| crystal | space group | system | functional | remark | result | measured |
|---|---|---|---|---|---|---|
| Al5InP3As3 | P1 | - | GFN1-xTB (tight binding) | - | K_0 60 GPa | - |
| Lu2O3 (lutetium oxide) | P-3m1 | (0001)-oriented surface, 5.6 Å slab | HSE06@PBE | - | calculated direct gap E_g,dir 5.764 eV | bulk Lu2O3 (cubic, Ia-3): band gap 5.8 eV |
| SiO2 | I4/mcm | neutral Si interstitial, 24-atom cell | PBE0@PBE | - | calculated E_LUMO − E_HOMO 3.986 eV | - |
| Sn2GeSi5 | Cm | Si-site P (site 8 of 10), site fraction 1/30 | DFT-r2SCAN | doubtful | substitution energy E_sub 0.40 eV | - |
| In3Al2P4As | Cm | neutral P self-interstitial, 30-atom cell, chemical potentials of the pure elements | revPBE+D3(BJ) | doubtful: it includes the strain energy of another functional's geometry | energy of formation 3.05 eV | - |
| beta-AlGaO3 | C2/m | - | MACE-MPA-0+D3(BJ) (machine-learned potential) | - | mixing energy relative to Al2O3 and Ga2O3 in the C2/m structure -11.04 meV per atom | - |
| Cd5SeTe4 | Cm | Te-site S (site 3 of 4), site fraction 1/12 | MACE-MPA-0 (machine-learned potential) | - | substitution energy E_sub -0.20 eV | - |
| Li2AuGa | F-43m | - | r2SCAN+D3(BJ) | - | N(E) within ~0.2 eV of E_F 0.283 states/eV per atom; Fermi-surface average of v_F 10.81 10⁵ m/s | - |
| pyrite-type platinum dibismuthide | - | (001)-oriented surface, 3.4 Å slab | DFT-PBE | - | calculated energy band gap 0.00 eV | bulk PtBi2 (β, Pa-3): band gap 0 eV (a metal, no gap) |
| AlGa3B4N4As4 | P-6m2 | - | mBJ | - | effective mass of electrons 0.13 m₀ | - |
| MnCoNi2 | Pmmm | (110)-oriented surface, 8.3 Å slab | MEAM (force field) | - | specific surface energy 1.59 J m⁻² | - |
| SnBiSbTe4 | - | neutral Sb vacancy in a sheet, 28-atom cell | DFT-PBE | - | geometric thickness (center to center of the outermost atoms) 11.27 angstrom; average outward breathing displacement of the defect's nearest neighbours 0.040 angstrom; largest displacement magnitude among host-lattice atoms 0.186 angstrom | - |